Simulation summary

Task: estimate the r2SCAN+rVV10 result for monoclinic Cu2SiSe3 (Cc).
Answer: bulk modulus K 76 GPa